HfPdAgGa (F-43m); r2SCAN meta-GGA; volume: 17 Å³/atom